{"compound": "α-cristobalite SiO2(101) at a hydroxyl coverage of 4.9 nm⁻² (one OH per silanol Si)", "system": "reaction O-H* + Ge(OEt)4 → O-Ge(OEt)3* + EtOH (first ligand exchange), calculated in a cell of 1.63 square nanometers", "method": "r2SCAN+rVV10", "remark": "this method missed its lab check on barriers", "activation barrier (from the adsorbed state) [eV]": 0.79, "transition-state energy (relative to the separated reactants) [eV]": -0.58}